Simulation summary

As vacancy near the heterointerface of Al$_{0.25}$Ga$_{0.75}$As grown pseudomorphically on GaAs(001), depth 6.4 Å in GaAs from interface 1, 4 Ga nearest neighbours
functional: HSE06
remark: one site in one model; this method missed its lab check
effective U for charge state +2: -0.32 eV
effective U for charge state +1: 0.98 eV
effective U for charge state 0: -0.15 eV